tetragonal Ge1 Mn1 Sr1(100) (P4/nmm), d_slab = 9.9 Å
functional: PBEsol
E_vac − EF: 3.03 eV

trigonal Al4 Fe3 Mn2(10-10) (P-3m1), d_slab = 7.1 Å
functional: r2SCAN
E_vac − EF: 4.06 eV

rhombohedral Sc2 Y3(11-20) (R-3m), d_slab = 5.1 Å
functional: HSE06
E_vac − EF: 3.14 eV

tetragonal Ag4 Mg1 Pd5(110) (P4/mmm), d_slab = 8.9 Å
functional: r2SCAN
E_vac − EF: 4.59 eV

TaNiGa (P-6m2), (11-20) surface, 4.1 Å film
functional: PBEsol
E_vac − EF: 4.57 eV

Bi7 La3, (010) slab, thickness of about 13 Å, with substitution of the outermost Bi by Sb
functional: PBEsol
E_vac − EF: 3.47 eV

Sc6Ag5Sn, (001) film, about 7 Å thick ({110} on the underlying cubic axes), with Cd for the outermost Ag
functional: r2SCAN
E_vac − EF: 4.07 eV

rhombohedral C1 Si7 Sn2(11-20) (R3m), d_slab = 3.8 Å
functional: PBEsol
E_vac − EF: 4.58 eV